Q: What does DFT-r2SCAN give for orthorhombic-I zirconium oxide (for T = 600 K)?
A: The frequency at which the normalised accumulated lattice thermal conductivity reaches 50% is 97 cm-1 and the frequency at which the normalised accumulated lattice thermal conductivity reaches 90% is 387 cm-1.

Task: estimate the r²SCAN+rVV10 result for intermetallic Th$_{3}$Bi$_{4}$ (I$\bar{4}$3d, no. 220) (for T = 600 K).
Answer: frequency at which the normalised accumulated lattice thermal conductivity reaches 50% 40 cm-1 and frequency at which the normalised accumulated lattice thermal conductivity reaches 90% 92 cm-1